HfCp(NMe2)3 adsorbed on hydroxylated monoclinic HfO2(001), with 7.6 bridging OH per nm², coverage 0.95 per nm², reacted: HfC11H24N3 (with H from the surface, on Hf and O)
functional: ωB97M-V//r2SCAN+rVV10
remark: not checked against measurements; other products may be lower
energy of reactive adsorption from the gas phase, negative for exothermic adsorption: -1.99 eV